Simulation summary

According to hybrid DFT (HSE06), Ba2Be2ZrO6 (barium beryllium zirconium oxide) (C2/m) has a theoretical direct band gap of 5.95 eV.
According to hybrid DFT (HSE06), Li4RuH6 (lithium ruthenium hydride) (P4/mnc) has a theoretical band gap E_g of 3.97 eV.
At the r2SCAN+rVV10 level, HgHf2GeTe2 (P63/mmc) shows a net spin moment of 0.00 μB per atom.
At the DFT (r2SCAN) level, CaZr35 (P-6m2) shows a formation energy per atom of 0.04 eV per atom.
According to r2SCAN+rVV10, ZnSnP2 (P3m1) has a ρ of 4.99 g/cm³, a signed distance to the hull of all other phases (positive above) of 239 meV atom⁻¹, a cohesive energy (E_coh) of 3.08 eV per atom and a density of states at the Fermi energy of 0.29 per eV per atom. Experimentally, ZnSnP2 (chalcopyrite, I-42d) has a density of 4.527 g/cm³ (X-ray).
According to DFT (r2SCAN), the (100) facet of Nb-Fe-Sn compound NbFeSn (Pnma) has a specific surface energy of 1.47 J/m².
At the DFT (r2SCAN) level, WTi2C2N (P6_3/mmc) shows a V/N of 9.9 Å³ per atom.
According to DFT (r2SCAN), In3Si23 (indium silicide) (Pm-3n) has a formation energy per atom of 0.13 eV per atom.